DFT results

[r²SCAN] amorphous In-Ga oxide (In:Ga = 1:5), O atom (bonded to 3 Ga; 2.60 Å from the defect) at an O vacancy with two H 4.2 and 7.2 Å away (charge +2; as one H on metal and a hydroxyl; the missing O was bonded to 3 Ga; the metals nearest to the vacant site are Ga at 1.9 Å, Ga at 2.2 Å, Ga at 2.3 Å, Ga at 3.0 Å and Ga at 3.0 Å) (remark: not checked against measurements; a learned potential made the glass; without the cell's charged background, about 0.2 eV higher per unit of positive charge; with the core hole its sign may differ): initial-state O 1s binding energy relative to the average for oxygen in the defect-free film = 0.64 eV, initial-state chemical shift of the O 1s XPS binding energy from the same atom's defect-free value = -0.09 eV